Calculated properties

[PBEsol] V2MnPd8 (space group C2/m) (remark: doubtful): magnetization M = 0.20 μ_B/atom
[LDA] CsUAuTe3 (space group Cmcm): magnetization M = 0.33 μ_B/atom
[PBEsol] NbAu2 (space group I4/mmm), neutral Au-on-Nb antisite, 27-atom cell, Nb-rich: formation energy E_f = 1.34 eV
[TPSS] ZrS (space group P4/nmm): DOS near EF (about ±0.4 eV) = 0.585 states/eV per atom
[SG4] scandium oxychloride (space group Pmmn): electron effective mass = 1.74 m_e
[r2SCAN] Ti2Pd2In, (100) surface slab, around 11 Å in thickness, indices relative to the ordered structure's axes, outermost Pd exchanged for Ag (remark: doubtful: the cells may be in different spin or electronic states, so their differences needn't come from the stated change): workfunction = 3.68 eV
[PBEsol] BaMn3As3 (space group P63/m), (0001) slab, 6.1 Å thick film: mean nearest-neighbour (NN) spacing = 2.513 Å, film thickness t from the outermost nuclear positions = 4.294 Å, closest atom–atom distance = 2.365 Å
[HSE06] CaTl2Br4 (space group C2/m): theoretical minimum direct band gap = 4.427 eV
[r2SCAN] Mo3Se3I (space group R-3), neutral Mo vacancy, 28-atom cell (remark: doubtful: the average over energy may be far from the value at the Fermi level itself, and can even change the other way): DOS near EF (about ±0.4 eV) = 0.409 states/eV per atom
[r2SCAN+SOC] PdAu2Zn2 (space group R-3m), (0001) slab, 9.5 Å thick film (remark: doubtful): workfunction = 4.55 eV
[r2SCAN+SOC] Rh6Zn5B (space group Immm), (001) surface, 18.4 Å film: DOS near EF (about ±0.2 eV) = 0.552 states/eV per atom
[r2SCAN] Fe5Al4Si (space group P4/mmm), (101) slab, 8.3 Å thick film (remark: doubtful): workfunction = 3.99 eV
[PBEsol] K2MnH6 (space group Fm-3m), Bi_Mn defect, site fraction 1/4 (remark: doubtful: the run may have ended in a false, metastable or unconverged electronic or spin state): net spin magnetization integrated over the cell = 8.074 μB
[r2SCAN+rVV10] TaNb2Se6H3 (space group Cm) (remark: doubtful): electron effective mass = 0.62 m_e
[HSE12s+SOC] In2Sn7 (space group P-31m), (10-10) slab, 9.8 Å thick film: DOS near EF (about ±0.2 eV) = 0.388 states/eV per atom
[r2SCAN] Sr2Pb4Te3Se3 (space group C2/m): ΔHf = -1.11 eV per atom
[r2SCAN] RbBrCl2 (space group R-3m), neutral V_Rb defect, pure-element reservoirs, 48-atom supercell: formation energy E_f = 5.36 eV
[r2SCAN] Sr8MgIn2 (space group Immm), Sn substituting for In, 1 in 6: energy of substitution = -0.57 eV
[r2SCAN] TiIr2 (space group C2/m), Ag_Ir defect (next to 7 Ir and 5 Ti), site fraction 1/24: DOS near EF (about ±0.4 eV) = 0.569 states/eV per atom
[HSE06] Pt2Cu3 (space group C2/m): DOS near EF (about ±0.4 eV) = 0.335 states/eV per atom
[r2SCAN+SOC] Ge5Si (space group C2), neutral Cu_i defect, 48-atom supercell, Si-rich conditions (remark: doubtful: it includes the strain energy of another functional's geometry): formation energy E_f = 1.10 eV
[MACE-MPA-0 (machine-learned potential)] Ba2CaMgPt4Ga4 (space group C2/m): shear modulus (VRH average) = 24.28 GPa, E_Hill = 64.43 GPa, highest phonon frequency at q = 0 for the cell used in the calculation = 232.5 cm-1, ΔH_mix relative to BaCaPt2Ga2 (P-3m1) and BaMgPt2Ga2 (P-3m1) = 14.28 meV/atom, νH = 0.327, polycrystalline longitudinal sound velocity = 3.338 km/s
[PBEsol+DMFT] MnPt2Ag (space group P2/m): largest long-lived d-shell local moment in the paramagnetic state = 3.921 μB, largest unscreened (instantaneous) d-shell local moment = 4.032 μB
[HSE06] In2F3 (space group P-1), Cl substituting for F (site 3 of 3), 1 in 18 (remark: doubtful: it relaxed to a cell whose proportions differ from the given one's by over 8%): theoretical largest energy gap near the Fermi level = 1.761 eV, theoretical E_gap (HOMO-LUMO) = 1.761 eV
[PET-OMat-S (machine-learned potential)] Cs2RbCr3Se6 (space group Cm): ΔHf = -0.77 eV per atom
[PBEsol] HfNbCN (space group P4mm): elastic stiffness constant C33 = 620.0 GPa, elastic stiffness constant C44 = 133.9 GPa, νH = 0.245
[HSE06] In2Al4As3Sb3 (space group Cm): theoretical largest energy gap near the Fermi level = 0.997 eV, theoretical E_gap (HOMO-LUMO) = 0.997 eV
[HSE06] RbKSc2S4 (space group P-6m2), Lu_Sc defect, site fraction 1/8 (remark: doubtful: it includes the strain energy of another functional's geometry): energy of substitution = -0.28 eV
[PBEsol] ScBi3S6 (space group P21/m), neutral Bi vacancy (site 1 of 3), 40-atom cell, from the pure elements: formation energy E_f = 2.38 eV
[HSE12s] V8Ru (space group I4/mmm), Nb_V defect (next to 2 Ru and 6 V), site fraction 1/24 (remark: doubtful: the cells may differ in a second way, such as a distortion that only some of them made, so their differences needn't come from the stated change): DOS near EF (about ±0.4 eV) = 0.858 states/eV per atom
[LDA] Y5AgZn2 (space group Fmmm), Al_Zn defect, site fraction 1/8: DOS near EF (about ±0.4 eV) = 1.199 states/eV per atom
[HSE03] HfZr4Se7Te3 (space group P3m1), neutral V_Se defect (site 2 of 7), supercell of 45 atoms: DOS near EF (about ±0.4 eV) = 0.277 states/eV per atom